| Formula | Case | Functional | Remark | Result |
|---|---|---|---|---|
| monoclinic gallium oxide | Pt_Ga center, Ga site surrounded by 6 O atoms averaging 2.00 Å away, m_tot(q = 0) = 1 μB, m_tot(q = -1) = 0 μB | r²SCAN | one charge would lose its carrier to a band; this method missed its lab check | acceptor level (0/−) above E_v 3.33 eV; acceptor level (0/−) below E_c -0.31 eV |
| tin substituting for indium together with added hydrogen near the amorphous Al2O3/amorphous In3GaZn2O8 interface | distance from interface 1 into the amorphous Al2O3: 0.0 Å | r²SCAN | one site in one model; not checked against measurements | passivation energy with respect to molecular H2 for E_F at midgap of amorphous In3GaZn2O8 (exothermic < 0) -1.40 eV |